reaction SiH2I2* → SiHI2* + H* on Si-terminated CoSi2(111) precovered with 2.7 Me-amd per nm², 1.49 nm² cell, Me-amd: N,N'-dimethylacetamidinate by rev-vdW-DF2 (remark: not checked against measurements; the layer rearranges into a lower form than its reference; the layer rearranges into a higher form than its reference, and a lower one may exist; the layer has a lower arrangement that the search missed) -> surface reaction energy ΔE, each adsorbate in its own cell -0.71 eV